Na3LiCl2I2 in C2
functional: DFT (r2SCAN)
mean Li–neighbor distance (2 nearest neighbors): 2.363 Å
mean Na–neighbor distance (2 nearest neighbors): 2.689 Å